When the formation of the C2H4⁺/GaF3⁻ ion pair in electron collisions with free GaF3(C2H4) molecules is calculated with PBE0-D3(BJ)//ωB97X-D3(BJ) (remark: not checked against measurements), the minimum energy thermochemically required for the reaction at 0 K is 9.05 eV. We ran CCSD(T)//ωB97X-D3(BJ) on the gas-phase dissociative ionization e⁻ + CH3CF=CH2 → CH2CFCH2 + H⁺ + 2 e⁻ (parent molecule: 2-fluoropropene) and found that its minimum energy thermochemically required for the reaction at 0 K is 17.40 eV.